Simulation summary

[r2SCAN with a full core hole] amorphous InGaZnO4 (cooled at 270 K/ps), O atom (neighbours Ga at 1.86 Å (which has 4 O), Zn at 1.96 Å (4 O), In at 2.31 Å (6 O), In at 2.35 Å (5 O)), defect-free, quenched sample 3, 1 eV broadening, energy scale calibrated to ZnO's measured peak (remark: not checked against measurements; a learned potential made the glass): peak cross-section of the O K-edge absorption (1st of 3 peaks) = 1.12 Mb, peak cross-section of the O K-edge absorption (2nd of 3 peaks) = 0.44 Mb, peak cross-section of the O K-edge absorption (3rd of 3 peaks) = 0.35 Mb